First-principles data

ordered Zr0.6Ti0.4N (#139) by HSE03 -> calculated band gap E_g 0.00 eV
ZnCdSn2O6 (R32) by HSE06 -> calculated band gap E_g 2.71 eV
BaPd2Al5 (Immm), (010) surface, 14.6 Å film by HSE06 -> calculated band gap E_g 0.00 eV
SrFeCoSi2 (I-4m2), (100) surface, 11.9 Å film by r2SCAN (remark: doubtful) -> calculated band gap E_g 0.00 eV
CoAl12 (Im-3), (001) surface, 7.4 Å film by PBEsol+DMFT -> calculated band gap E_g 0.00 eV
CdGaBiTe (Cm) by PBEsol -> calculated band gap E_g 0.00 eV
Bi2S2Te (Fmmm) by HSE06 -> calculated band gap E_g 0.00 eV
Na4PtO4 (#87) by LDA (remark: doubtful: a missing or small moment may come from starting with too little spin, or none) -> calculated band gap E_g 0.00 eV
TiW4(110) surface (#87), 10.0 Å film by MS-PBEl -> calculated band gap E_g 0.00 eV
PdCu3 (P63/mmc) by HSE06 -> calculated band gap E_g 0.00 eV [experiment: PdCu3 (Fm-3m): band gap = 0 eV (a metal, no gap)]
MgLaIrGe2, thin (100)-oriented layer, about 12 Å thick, with Sc for the outermost La by HISS -> calculated band gap E_g 0.00 eV
Au8Ag3(100) surface (#12), 8.8 Å film by PBEsol -> calculated band gap E_g 0.00 eV
TiTa8(100) surface (#139), 9.8 Å film by HSE06 -> calculated band gap E_g 0.00 eV
Y2Ni3Cu(10-10) surface (#194), 8.8 Å film by LDA -> calculated band gap E_g 0.00 eV
Zr3RhN, thin (110)-oriented layer, about 9 Å thick (on the ordered crystal's own axes), with Sn for the outermost Zr by HSE06 -> calculated band gap E_g 0.00 eV
Bi2GeO5 (Cmc21) by HSE06 -> calculated band gap E_g 3.72 eV [experiment: Bi2GeO5 (orthorhombic, Cmc21): optical gap = 3.35 eV (powder, nanostructure, from absorption edge near 370 nm, nanosheet microflowers, UV-vis diffuse reflectance)]
Mn4Co3Ni(100) surface (#139), 6.0 Å film by r2SCAN -> calculated band gap E_g 0.00 eV
Ta3W, thin (110)-oriented layer, about 9 Å thick, with V for the outermost W by HISS -> calculated band gap E_g 0.00 eV
ordered PbSn2S2Te0.5Se0.5 (#8) by SCAN0 -> calculated band gap E_g 2.19 eV
CaVO3, thin (100)-oriented layer, about 8 Å thick by r2SCAN -> calculated band gap E_g 0.00 eV
Zr3MoZn2 (Cmmm) by HSE06 -> calculated band gap E_g 0.00 eV
TaSi2C3(110) surface (#36), 4.9 Å film by HSE06 -> calculated band gap E_g 0.00 eV
FeRh4ZnPb2 (#123) by HSE06 -> calculated band gap E_g 0.00 eV
Sr2Ag, thin (101)-oriented layer, about 10 Å thick by HSE06 -> calculated band gap E_g 0.00 eV